N-on-O substitutional defect near the amorphous HfO2/amorphous InGaZn4O7 heterointerface, 6.7 Å from interface 1 on the amorphous InGaZn4O7 side; HSE06 (remark: one site in one model; shallow levels aren't counted; includes a wider rearrangement of the stack; a more oxidized form may be more stable; its depth differs with its charge); stable charge state at the VBM of amorphous InGaZn4O7 5 e
fluorine interstitial near the heterointerface of an amorphous Al2O3 film on amorphous InGaZn4O7, 0.1 Å deep in the a-Al2O3 layer measured from interface 1, with bonds to 1 Al and 1 Zn when charged +1, and to 2 Al when charged -1; HSE06 (remark: one site in one model; shallow levels aren't counted; includes a wider rearrangement of the stack; the defect moves or rebonds away from this site); stable charge state at the VBM of amorphous InGaZn4O7 1 e; charge state of lowest formation energy at the conduction band minimum of amorphous InGaZn4O7 -1 e